- cubic ScAuSi [F$\bar{4}$3m]: the relaxation of a second structure type (r2SCAN) DFT energy gap difference (ZrBeSi-type minus starting phase) -0.48 eV, volume change on transformation to the ZrBeSi-type structure -6.1 %
- hexagonal ZrNH [P$\bar{6}$2m]: the relaxation of a second structure type (r2SCAN) DFT energy gap difference (ZrBeSi-type minus starting phase) 0.11 eV, volume change on transformation to the ZrBeSi-type structure -2.8 %
- cubic LaPtSb [F$\bar{4}$3m]: the relaxation of a second structure type (r2SCAN) DFT energy gap difference (ZrBeSi-type minus starting phase) -0.31 eV, volume change on transformation to the ZrBeSi-type structure -4.2 %